Q: What does B3LYP-D4/C-PCM with 12 explicit outer waters give for the dication [Y(HSO4)(H2O)8]²⁺ in water (tricapped trigonal prismatic, singlet, ligand bound by 1 sulfuryl O, protonated at sulfuryl O; ligand, in any protonation state: sulfate)?
A: The ⟨d(Y–O_sulfuryl)⟩ is 2.432 Å, the average Y–O distance to the coordinated water molecules is 2.468 Å, the number of H-bonds donated by the solute to the outer waters is 13 and the number of hydrogen bonds accepted from outer-sphere water molecules is 5.